Simulation summary

Crystal & Symmetry & System & Functional & Remark & Result \\
\hline
amorphous InGaZnO4 of low density (4.75 g/cm³) & - & O atom (of a hydroxyl; neighbours Zn at 2.02 Å (which has 4 O), Zn at 2.12 Å (4 O), In at 2.15 Å (5 O); H at 0.978 Å; 0.98 Å from the defect) at interstitial H (charge +1; as a hydroxyl; nearest metals Zn at 2.3 Å, Zn at 2.4 Å, In at 2.6 Å, Zn at 2.7 Å and Ga at 2.9 Å) & LAK ΔSCF on r²SCAN geometries & a learned potential made the glass; without the cell's charged background, about 0.2 eV higher per unit of positive charge & core-level O 1s binding-energy shift (relative to its element's mean in the defect-free film) 1.87 eV \\
β-Si3N4(0001) slab terminated by 6.0 NH2 and 6.0 NH per square nanometer of surface & - & O atom (bonded to C; accepting an H bond from N, accepting an H bond from O) of intact adsorbed hexafluoroacetylacetone (enol), surface coverage 0.67 nm⁻² & PBEsol ΔSCF on r²SCAN+rVV10 geometries & not checked against measurements; at best metastable, as a reacted form is lower & core-level O 1s binding-energy shift (relative to O bonded to C in gaseous Hhfac) -4.33 eV \\
amorphous HfO2 film between (110)-oriented tungsten electrodes & - & O atom (bonded to 2 Hf at 1.98 to 2.00 Å and 1 W at 2.12 Å; 2.2 Å into the amorphous HfO2 from the electrode's outer plane) in a stack & PBEsol ΔSCF on r²SCAN geometries & atoms' shifts narrowly missed their lab check; one small model of the interface; the stack has a lower, rebuilt form; the shift's zero is unsure by a few tenths of an eV & core-level O 1s binding-energy shift (relative to the mean line 3 to 5.5 Å from the metal in the amorphous HfO2) 0.25 eV; initial-state part of the O 1s shift (relative to the mean line 3 to 5.5 Å from the metal in the amorphous HfO2) 0.58 eV; final-state (screening) part of the O 1s shift (relative to the mean line 3 to 5.5 Å from the metal in the amorphous HfO2) -0.33 eV \\
In-Ga-Zn oxide (amorphous, 1:3:6 metal atomic ratio) & - & O atom (neighbours Ga at 1.83 Å (which has 4 O), Zn at 2.05 Å (4 O), Zn at 2.20 Å (4 O), In at 2.24 Å (5 O); 3.28 Å from the defect) at an O vacancy (charge +2; the missing O was bonded to 1 Ga and 3 Zn; nearest metals Zn at 2.1 Å, Zn at 2.4 Å, Ga at 2.5 Å, Ga at 2.9 Å and Zn at 3.2 Å) & LAK ΔSCF on r²SCAN geometries & not checked against measurements; a learned potential made the glass; the structure isn't a minimum in HSE06; includes a lasting rearrangement of the glass; without the cell's charged background, about 0.2 eV higher per unit of positive charge & core-level O 1s binding-energy shift (relative to its element's mean in the defect-free film) 0.11 eV \\
In-Ga-Zn oxide (amorphous, 1:2:1 metal atomic ratio) & - & O atom (neighbours Ga at 1.85 Å (which has 4 O), Ga at 1.87 Å (4 O), In at 2.14 Å (5 O)), quenched structure 1, no defects & LAK ΔSCF on r²SCAN geometries & not checked against measurements; a learned potential made the glass & core-level O 1s binding-energy shift (relative to its element's mean in the defect-free film) 0.67 eV \\
bare Mo(110) & - & O atom (bonded to Ru, and to 3 Mo of the surface; one of 3 alike) of intact adsorbed RuO4, coverage 0.89 per nm² & RPBE ΔSCF on r²SCAN+rVV10 geometries & not checked against measurements; partly dissociated, with a bond stretched by over 18%; at best metastable, as a reacted form is lower & core-level O 1s binding-energy shift (relative to O bonded to Ru in gaseous RuO4, after adding the adsorbate-free surface's work function) -3.78 eV \\
indium gallium oxide (amorphous, 1 In per 1 Ga) & - & O atom (neighbours Ga at 1.88 Å (which has 4 O), Ga at 1.89 Å (4 O), In at 2.08 Å (5 O); 2.37 Å from the defect) at interstitial H (charge -1; as H on metal; nearest metals Ga at 1.7 Å, Ga at 2.2 Å, In at 2.3 Å, In at 2.9 Å and Ga at 3.1 Å) & r²SCAN ΔSCF & not checked against measurements; a learned potential made the glass; usually not the lowest form at this charge; includes a lasting rearrangement of the glass; without the cell's charged background, about 0.2 eV higher per unit of positive charge & core-level O 1s binding-energy shift (relative to its element's mean in the defect-free film) -0.28 eV \\
bare C54-TiSi2(001) & - & O atom (bonded to Si and Ti of the surface) of reacted O2 (split into 2 × O (on Si and Ti)), coverage 0.64 per nm² & PBEsol ΔSCF on r²SCAN+rVV10 geometries & not checked against measurements; the thin slab distorts; the surface is metastable, as it has a lower form; other products may be lower & core-level O 1s binding-energy shift (relative to O bonded to 2 H in gaseous H2O, after adding the adsorbate-free surface's work function) -5.78 eV \\
In-Ga-Zn oxide (amorphous, 1:1:2 metal atomic ratio) & - & O atom (neighbours Ga at 1.82 Å (which has 4 O), Zn at 1.89 Å (3 O), In at 2.11 Å (6 O)), quenched structure 4, no defects & HSE06 ΔSCF on r²SCAN geometries & not checked against measurements; a learned potential made the glass & core-level O 1s binding-energy shift (relative to its element's mean in the defect-free film) -0.17 eV \\
monoclinic ZrO2 & P2_1/c, no. 14 & As_Zr, charge -1, atom: O with 3 Zr at 2.09 to 2.15 Å and 1 As at 2.64 Å, 2.6 Å from the defect & HSE06 ΔSCF on r²SCAN geometries & such values missed their lab check & core-level O 1s binding-energy shift (relative to the same site in the perfect crystal) -0.83 eV; core-level O 1s binding-energy shift (relative to the mean over O's sites in the perfect crystal) -0.58 eV \\
uncovered (111) face of aluminum & - & O atom (in ClMoO2; bonded to Mo, and to Al of the surface; one of 2 alike) of the adsorbed product of the step MoO2Cl2 → MoO2Cl* + Cl*, surface coverage 0.91 nm⁻² & RPBE ΔSCF on r²SCAN+rVV10 geometries & not checked against measurements; not fully relaxed in its magnetic state; the product may have lower forms & core-level O 1s binding-energy shift (relative to O bonded to Mo in gaseous MoO2Cl2, after adding the adsorbate-free surface's work function) -4.50 eV \\
Al0.25Ga0.75N(0001)–Al2O3 interface structure & - & O atom (bonded to 3 Al at 1.78 to 1.86 Å; 5.3 Å from the defect's centre; 3.4 Å into the amorphous Al2O3 from the interface at the Ga face (0001) of Al0.25Ga0.75N) at an O vacancy (charge 0; 4.8 Å into the amorphous Al2O3 from the interface at the Ga face (0001) of Al0.25Ga0.75N) in a stack & r²SCAN ΔSCF on HSE06 geometries & atoms' shifts narrowly missed their lab check; one small model of the interface; the glass has partly ordered; atoms move off their sites & core-level O 1s binding-energy shift (relative to the same atom without the defect) 0.16 eV \\
4H-SiC & - & O_C-B_C associate, 4H polytype, charge +1, on the C site with 4 Si at 1.89 Å and the C site with 4 Si at 1.88 to 1.90 Å, atom: O with 4 Si at 1.89 to 2.33 Å, part of the defect & r²SCAN ΔSCF & such values missed their lab check & core-level O 1s binding-energy shift (relative to O on C's site at charge +2) -0.60 eV; initial-state part of the O 1s shift (relative to O on C's site at charge +2) -0.73 eV; final-state (screening) part of the O 1s shift (relative to O on C's site at charge +2) 0.13 eV \\
amorphous Al2O3 on amorphous In3GaZn2O8 & - & O atom (bonded to 1 H at 0.98 Å, 1 Al at 1.97 Å and 1 In at 2.06 Å; bonded to the added H; 2.0 Å into the amorphous In3GaZn2O8 from the interface) at an O vacancy with added H (charge +3; 2.2 Å into the amorphous In3GaZn2O8 from the interface) in a stack & PBEsol ΔSCF on HSE06 geometries & atoms' shifts narrowly missed their lab check; one small model of the interface; includes a wider rearrangement of the stack; atoms move off their sites; the passivant doesn't stay bonded at the defect & core-level O 1s binding-energy shift (relative to the same atom without the defect) 2.47 eV; initial-state part of the O 1s shift (relative to the same atom without the defect) 2.17 eV; final-state (screening) part of the O 1s shift (relative to the same atom without the defect) 0.30 eV \\
SiO2 on Si(001) & - & O atom (bonded to 1 P at 1.61 Å and 1 Si at 1.61 Å with an angle of 173°; bonded to the added P; 3.8 Å into the amorphous SiO2 from the interface) at a Si dangling bond (backed by three O) with P in place of the Si (charge 0; 3.1 Å into the amorphous SiO2 from the interface) in a stack & r²SCAN ΔSCF on HSE06 geometries & atoms' shifts narrowly missed their lab check; one small model of the interface & core-level O 1s binding-energy shift (relative to the same atom without the defect) 0.02 eV \\
amorphous In-Ga-Zn oxide (In:Ga:Zn = 1:3:2) & - & O atom (of a hydroxyl; neighbours Zn at 1.99 Å (which has 5 O), Zn at 2.01 Å (4 O); H at 0.969 Å; 0.97 Å from the defect) at interstitial H (charge -1; as a hydroxyl; nearest metals Zn at 2.4 Å, Zn at 2.5 Å, Zn at 2.8 Å, In at 2.9 Å and Ga at 2.9 Å) & HSE06 ΔSCF on r²SCAN geometries & a learned potential made the glass; metals trap two of the electrons, and in HSE06 such forms are almost never as stable as charge +1; without the cell's charged background, about 0.2 eV higher per unit of positive charge & core-level O 1s binding-energy shift (relative to its element's mean in the defect-free film) 0.83 eV \\